{"compound": "TaNb2P3", "space_group": "I4/mmm", "method": "SevenNet-l3i5 (machine-learned potential)", "remark": "doubtful: it relaxed to a cell whose proportions differ from the given one's by over 8%", "lowest optical phonon at the zone centre (negative if imaginary) [cm⁻¹]": 29.27}
{"compound": "PbCdI4", "space_group": "P3m1", "system": "+3.6% biaxial strain in the (0001) plane, other dimensions held", "method": "DFT (LDA)", "lowest optical phonon at the zone centre (negative if imaginary) [cm⁻¹]": 12.50}
{"compound": "In2GaPSb2", "space_group": "I-4m2", "method": "PET-OMAD-S (machine-learned potential)", "lowest optical phonon at the zone centre (negative if imaginary) [cm⁻¹]": 45.65}
{"compound": "PbZnTe2", "space_group": "R-3m", "method": "DFT-PBE", "lowest optical phonon at the zone centre (negative if imaginary) [cm⁻¹]": 38.81}
{"compound": "ZrHf2MoSi8", "space_group": "C222", "method": "PET-OMAD-S (machine-learned potential)", "lowest optical phonon at the zone centre (negative if imaginary) [cm⁻¹]": 122.4}
{"compound": "Al6C3As2", "space_group": "R-3m", "method": "MACE-MPA-0 (machine-learned potential)", "lowest optical phonon at the zone centre (negative if imaginary) [cm⁻¹]": 49.07}
{"compound": "CuAl2-type Zr2Rh", "method": "DFT-PBEsol", "lowest optical phonon at the zone centre (negative if imaginary) [cm⁻¹]": 89.92}
{"compound": "Ge3As4", "space_group": "I-43d", "system": "+1.6% biaxial strain in the (001) plane, other dimensions held", "method": "DFT-PBEsol", "lowest optical phonon at the zone centre (negative if imaginary) [cm⁻¹]": 41.18}
{"compound": "Cs2InYBrCl5", "space_group": "I4mm", "method": "PET-OMat-S (machine-learned potential)", "lowest optical phonon at the zone centre (negative if imaginary) [cm⁻¹]": -31.69}
{"compound": "CdZn2S2Se", "space_group": "P3m1", "method": "DFT-PBEsol", "lowest optical phonon at the zone centre (negative if imaginary) [cm⁻¹]": 42.45}
{"compound": "Ta2NiS5", "space_group": "Cmcm", "system": "+1% biaxial strain in the (010) plane", "method": "PBE+D3(BJ)", "remark": "doubtful: the k-mesh, or the interpolation on it, may be too coarse", "lowest optical phonon at the zone centre (negative if imaginary) [cm⁻¹]": -180.7}
{"compound": "AgBiAsI", "space_group": "R3m", "system": "on the lattice of AgBiPI", "method": "DFT (LDA)", "lowest optical phonon at the zone centre (negative if imaginary) [cm⁻¹]": 66.39}
{"compound": "PtS2", "system": "sheet, +4.8% biaxial strain in its plane", "method": "GFN1-xTB (tight binding)", "lowest optical phonon at the zone centre (negative if imaginary) [cm⁻¹]": 245.7}
{"compound": "ordered MoS0.5Se1.5", "space_group": "P3m1", "method": "PBE+D3(BJ)", "lowest optical phonon at the zone centre (negative if imaginary) [cm⁻¹]": 31.08}
{"compound": "ZnGeN2", "space_group": "P3m1", "system": "+2.25% biaxial strain in the (0001) plane", "method": "PBE+D3(BJ)", "lowest optical phonon at the zone centre (negative if imaginary) [cm⁻¹]": 126.7}
{"compound": "CuAu-ordered In0.5Ga0.5Sb", "system": "+3.6% shear strain between [100] and [001]", "method": "MACE-MPA-0 (machine-learned potential)", "lowest optical phonon at the zone centre (negative if imaginary) [cm⁻¹]": 49.20}
{"compound": "Ti3V3GaGe", "space_group": "R3", "method": "PET-OMAD-S (machine-learned potential)", "lowest optical phonon at the zone centre (negative if imaginary) [cm⁻¹]": 121.4}
{"compound": "GeTiO4", "space_group": "Cmmm", "method": "DFT-PBE", "lowest optical phonon at the zone centre (negative if imaginary) [cm⁻¹]": 47.73}
{"compound": "TiAl2", "space_group": "Cmmm", "system": "-2.4% uniaxial strain along [100]", "method": "PET-OMat-S (machine-learned potential)", "lowest optical phonon at the zone centre (negative if imaginary) [cm⁻¹]": 207.1}
{"compound": "SnSi3", "space_group": "Fmm2", "system": "+0.75% biaxial strain in the (010) plane", "method": "DFT-PBEsol", "lowest optical phonon at the zone centre (negative if imaginary) [cm⁻¹]": 88.28}
{"compound": "SnPbSi", "space_group": "P3m1", "method": "PET-MAD-S 1.6 (machine-learned potential)", "lowest optical phonon at the zone centre (negative if imaginary) [cm⁻¹]": 23.20}
{"compound": "ordered Hf0.25Zr0.75S2", "space_group": "I-42m", "method": "SevenNet-0+D3(BJ) (machine-learned potential)", "lowest optical phonon at the zone centre (negative if imaginary) [cm⁻¹]": 59.43}
{"compound": "ordered Hg0.5Zn0.5S0.5Te0.5", "space_group": "R3m", "system": "at 6 GPa", "method": "PET-MAD-S 1.6 (machine-learned potential)", "lowest optical phonon at the zone centre (negative if imaginary) [cm⁻¹]": 31.18}
{"compound": "SrHfO3", "space_group": "Imma", "system": "-0.5% uniaxial strain along [100]", "method": "DFT-PBEsol", "lowest optical phonon at the zone centre (negative if imaginary) [cm⁻¹]": 77.15, "mean electronic relative permittivity": 4.436, "long-wavelength refractive index (mean over directions)": 2.106}
{"compound": "ordered YAl2.5Ga0.5N4", "space_group": "P4/mmm", "system": "on the lattice of Y2Sc5GaN8", "method": "PET-OMat-S (machine-learned potential)", "lowest optical phonon at the zone centre (negative if imaginary) [cm⁻¹]": -262.2}
{"compound": "ordered Ga0.75Al0.25N", "space_group": "P3m1", "system": "+3% biaxial strain in the (0001) plane", "method": "GFN1-xTB (tight binding)", "lowest optical phonon at the zone centre (negative if imaginary) [cm⁻¹]": 71.08}
{"compound": "SnGe2N4", "space_group": "Imma", "method": "PET-MAD-S 1.6 (machine-learned potential)", "lowest optical phonon at the zone centre (negative if imaginary) [cm⁻¹]": 109.0}
{"compound": "In4P2AsSb", "space_group": "P-4m2", "system": "at 6 GPa", "method": "GFN1-xTB (tight binding)", "lowest optical phonon at the zone centre (negative if imaginary) [cm⁻¹]": -52.69}
{"compound": "Sc2F3Br3", "space_group": "R3", "method": "vdW-DF-cx", "lowest optical phonon at the zone centre (negative if imaginary) [cm⁻¹]": 62.05}
{"compound": "ordered ZrGe0.5Si0.5O4", "space_group": "I-4", "method": "DFT-PBEsol", "lowest optical phonon at the zone centre (negative if imaginary) [cm⁻¹]": 159.3, "mean electronic relative permittivity": 4.758, "long-wavelength refractive index (mean over directions)": 2.181, "birefringence (extraordinary less ordinary index)": -0.037}
{"compound": "hexagonal WC", "space_group": "P-6m2", "system": "+0.5% biaxial strain in the (0001) plane", "method": "DFT-PBE", "lowest optical phonon at the zone centre (negative if imaginary) [cm⁻¹]": 558.8}
{"compound": "K3Sb", "space_group": "P63/mmc", "method": "DFT-r2SCAN", "lowest optical phonon at the zone centre (negative if imaginary) [cm⁻¹]": 39.54}